Zn$_{2}$Ni$_{3}$Ti (space group P$\bar{3}$m1, No. 164) by r2SCAN → DOS at E$_{F}$ 0.53 per eV per atom
SnAg$_{4}$Ba$_{2}$Sb$_{3}$ (space group P$\bar{4}$m2, No. 115) by r²SCAN+rVV10 → DOS at E$_{F}$ 0.31 per eV per atom
AgIrLa$_{2}$ (space group Pnma, No. 62) by r2SCAN → DOS at E$_{F}$ 0.76 per eV per atom
RhTl$_{2}$Cl$_{6}$ (space group R$\bar{3}$, No. 148) by r²SCAN+rVV10 → DOS at E$_{F}$ 0.54 per eV per atom
Bi$_{2}$InMg$_{2}$ (space group P2$_{1}$/m, No. 11) by r²SCAN+rVV10 → DOS at E$_{F}$ 0.27 per eV per atom
ZnMg$_{4}$Y (space group Pmma, No. 51) by r2SCAN → DOS at E$_{F}$ 0.40 per eV per atom
LaAl5 (space group P6/mmm) by r2SCAN → DOS at E$_{F}$ 0.49 per eV per atom
CuIrZr$_{4}$ (space group Cmmm, No. 65) by r2SCAN → DOS at E$_{F}$ 0.44 per eV per atom